Computed values

rhombohedral Nb3C2(0001) (R-3c), 12.5 Å film; DFT-PBEsol; surface energy σ: 3.51 J m-2
tetragonal YIr2GaSi(100) (P4/nmm), 6.1 Å film; HSE12s (remark: doubtful: it includes the strain energy of another functional's geometry); surface energy σ: 1.81 J m-2
monoclinic Y2Cr2C3(010) (C2/m), 6.7 Å film; DFT-PBEsol; surface energy σ: 2.35 J m-2
tetragonal Nb5Mn4Ru(110) (P4/mmm), 8.6 Å film; HISS (remark: doubtful: it includes the strain energy of another functional's geometry); surface energy σ: 3.41 J m-2
cubic ZrAu2Al(110) (Fm-3m), 7.0 Å film; SevenNet-l3i5 (machine-learned potential); surface energy σ: 1.03 J m-2
rhombohedral Ti2GaC(11-20) (R-3m), 6.1 Å film; PET-MAD-S 1.6 (machine-learned potential); surface energy σ: 2.60 J m-2
monoclinic YHOS(010) (P21/m), 5.8 Å film; SCAN+rVV10 (remark: doubtful: it includes the strain energy of another functional's geometry); surface energy σ: 0.95 J m-2
hexagonal Mg3Y3Pt2Al(10-10) (P-62m), 6.4 Å film; r2SCAN+SOC; surface energy σ: 1.29 J m-2
orthorhombic Ra2PdO3(001) (Immm), 13.5 Å film; r2SCAN+D3(BJ)-ATM; surface energy σ: 0.54 J m-2
orthorhombic CaPd2Sb(001) (Pnma), 9.1 Å film; HISS (remark: doubtful: it includes the strain energy of another functional's geometry); surface energy σ: 1.10 J m-2
Pt5Ni4 (C2/m), (100) surface, 8.0 Å film; hybrid DFT (HSE06) (remark: doubtful: it includes the strain energy of another functional's geometry); surface energy σ: 1.66 J m-2
orthorhombic Ca2Ni(010) (Pnma), 7.9 Å film; hybrid DFT (HSE06) (remark: doubtful: it includes the strain energy of another functional's geometry); surface energy σ: 0.70 J m-2
IrNi5 (Cm), (010) surface, 7.6 Å film; DFT (r2SCAN); surface energy σ: 2.41 J m-2
Hf2ZnC (Cmcm), (001) surface, 6.7 Å film; DFT-PBEsol; surface energy σ: 1.93 J m-2
Sr2InNbO6 (P21/c), (010) surface, 11.5 Å film; HISS (remark: doubtful: it includes the strain energy of another functional's geometry); surface energy σ: 1.29 J m-2
PbHfO3 (R-3), (11-20) surface, 8.5 Å film; DFT-PBEsol; surface energy σ: 0.77 J m-2
ScZn2Ga2 (I4/mmm), (100) surface, 7.8 Å film; DFT (r2SCAN); surface energy σ: 1.38 J m-2
tetragonal Ta4NiP(101) (P4/mcc), 7.6 Å film; DFT (r2SCAN); surface energy σ: 2.65 J m-2
tetragonal Y3CBi(101) (P4/mbm), 7.9 Å film; vdW-DF-C09 (remark: doubtful: it includes the strain energy of another functional's geometry); surface energy σ: 1.49 J m-2
ScNi2Cu4 (I4/mmm), (101) surface, 3.7 Å film; hybrid DFT (HSE06) (remark: doubtful: it includes the strain energy of another functional's geometry); surface energy σ: 1.67 J m-2
cubic calcium fluorotitanate(001) (Fm-3m), 16.5 Å film; optB86b-vdW (remark: doubtful: it includes the strain energy of another functional's geometry); surface energy σ: 0.36 J m-2
tetragonal Mn4FeNi5(101) (P4/mmm), 10.7 Å film; PET-OMat-S (machine-learned potential); surface energy σ: 2.21 J m-2
hexagonal Hf3IrAu2Al3(10-10) (P-62m), 17.3 Å film; DFT (LDA) (remark: doubtful: it includes the strain energy of another functional's geometry); surface energy σ: 2.30 J m-2
TlCdCrCl6 (P312), (11-20) surface, 9.7 Å film; hybrid DFT (HSE06); surface energy σ: 0.21 J m-2